Computed values

r²SCAN predicts that an H on metal at an O vacancy holding two H (charge +2) in amorphous InGaZnO4 of low density (4.75 g/cm³) (remark: such values missed their lab check, which had only other elements; a learned potential made the glass; some sites include a lasting rearrangement of the glass) has a size of the quadrupole coupling C_Q of ²H (mean over 8 sites) of 0.064 MHz, a size of the quadrupole coupling C_Q of ²H (lowest of 8 sites) of 0.038 MHz, a size of the quadrupole coupling C_Q of ²H (highest of 8 sites) of 0.082 MHz and a scatter (1σ) of the size of the quadrupole coupling C_Q of ²H (over 8 sites) of 0.016 MHz.
r²SCAN predicts that a hydroxyl's H at interstitial H (charge +1) in amorphous indium-zinc oxide (2:1 In:Zn) (remark: such values missed their lab check, which had only other elements; a learned potential made the glass; some sites include a lasting rearrangement of the glass) has a size of the quadrupole coupling C_Q of ²H (mean over 8 sites) of 0.230 MHz, a size of the quadrupole coupling C_Q of ²H (lowest of 8 sites) of 0.166 MHz, a size of the quadrupole coupling C_Q of ²H (highest of 8 sites) of 0.260 MHz and a scatter (1σ) of the size of the quadrupole coupling C_Q of ²H (over 8 sites) of 0.032 MHz.
HSE06 on r2SCAN geometries gives a hydroxyl's H at an O vacancy holding two H (charge +2) in amorphous Ga2O3 (remark: such values missed their lab check, which had only other elements; a learned potential made the glass) a size of the quadrupole coupling C_Q of ²H (mean over 4 sites) of 0.208 MHz, a size of the quadrupole coupling C_Q of ²H (lowest of 4 sites) of 0.157 MHz, a size of the quadrupole coupling C_Q of ²H (highest of 4 sites) of 0.249 MHz and a scatter (1σ) of the size of the quadrupole coupling C_Q of ²H (over 4 sites) of 0.040 MHz.
r²SCAN predicts that a hydroxyl's H at an O vacancy holding two H (charge +2) in amorphous In-Ga-Zn-O (In:Ga:Zn = 5:1:3) (remark: such values missed their lab check, which had only other elements; a learned potential made the glass; some sites include a lasting rearrangement of the glass) has a size of the quadrupole coupling C_Q of ²H (mean over 4 sites) of 0.232 MHz, a size of the quadrupole coupling C_Q of ²H (lowest of 4 sites) of 0.196 MHz, a size of the quadrupole coupling C_Q of ²H (highest of 4 sites) of 0.276 MHz and a scatter (1σ) of the size of the quadrupole coupling C_Q of ²H (over 4 sites) of 0.035 MHz.